Calculated properties

atomic Ti adsorbed on Al-terminated γ-TiAl(110) precovered with 15.3 Al per nm² (1.37 nm² cell) was studied in rev-vdW-DF2, where its shortest Ti–Al bond length between adsorbate and surface equals 2.74 Å.